Task: estimate the r2SCAN with HSE06 band edges result for a missing sulfur atom (VS) in Ag$_{2}$Sc$_{2}$HfS$_{6}$ (space group P-31m, trigonal) (in the growth that favours it most) (remark: further charges may be stable; The perfect crystal gains by a distortion that a defect or a carrier set off in another calculation, so it is probably unstable at 0 K, and these numbers are for the undistorted form).
Answer: formation energy in the +2 charge state with the Fermi level at the valence band maximum 0.71 eV, formation energy in the +1 charge state with the Fermi level at the valence band maximum 2.06 eV and formation energy in the 0 charge state with the Fermi level at the valence band maximum 2.50 eV

Task: estimate the r2SCAN with HSE06 band edges result for In on Sn's site in Heusler Ru2TiSn (space group Fm-3m) (in the growth that favours it most) (remark: Its formation energy is below zero at every Fermi level, so either the crystal takes up this defect in bulk, or a competing phase that would limit it isn't listed).
Answer: formation energy in the 0 charge state with the Fermi level at the valence band maximum -0.39 eV and formation energy in the -1 charge state with the Fermi level at the valence band maximum -0.39 eV

Task: estimate the r2SCAN+rVV10 with HSE06 band edges result for nitrogen incorporated on the selenium sublattice (NSe) in ordered Cd$_{0.75}$Zn$_{0.25}$Se (space group P-43m, cubic) (in the growth that favours it most) (remark: further charges may be stable).
Answer: formation energy in the +3 charge state with the Fermi level at the valence band maximum 4.15 eV, formation energy in the +2 charge state with the Fermi level at the valence band maximum 3.78 eV, formation energy in the +1 charge state with the Fermi level at the valence band maximum 3.67 eV, formation energy in the 0 charge state with the Fermi level at the valence band maximum 3.32 eV and formation energy in the -1 charge state with the Fermi level at the valence band maximum 3.53 eV

Task: estimate the r2SCAN+rVV10 with HSE06 band edges result for Cl vacancy in PrErH2Cl4 (space group P-6m2) (site 2h at 1/3 2/3 0.37, in equilibrium with the phases into which the crystal would decompose) (remark: further charges may be stable).
Answer: formation energy in the +1 charge state with the Fermi level at the valence band maximum -2.00 eV, formation energy in the 0 charge state with the Fermi level at the valence band maximum 1.32 eV and formation energy in the -1 charge state with the Fermi level at the valence band maximum 5.98 eV